Simulation summary

Within r2SCAN+rVV10, a Ge atom (in GeH3; bonded to 3 H, and to 3 Co of the surface) of the adsorbed product of the step GeH4 → GeH3* + H* on bare Co(0001) (coverage 1.19 per nm²) (remark: the product may have lower forms) is found to have a shortest Ge–H bond length of 1.53 Å, a longest Ge–H bond length of 1.78 Å, a shortest adsorbate–surface Ge–Co distance of 2.36 Å, a d_max(Ge–Co) to the surface of 2.61 Å and a height along the surface normal, measured from the adsorbate-free slab's topmost heavy atom of 2.1 Å.